At the DFT (r2SCAN) level, Ta-site Al at the (11-21) twin boundary in TaN (WC structure type) (most favorable segregation site, 1 solute per 0.66 nm²) shows a shortest Al-N distance from the solute of 1.97 angstrom, a q_Bader of the Al solute of 2.04 e, a Hirshfeld magnetic moment of the Al solute of 0.00 Bohr magnetons and a Voronoi volume VV of solute Al of 12.0 Å³.